cubic Mo6AlGe [Pm-3]
functional: r2SCAN meta-GGA
remark: doubtful
energy of mixing from Mo3Ge and Mo3Al in the Pm-3n structure: -14.15 meV/atom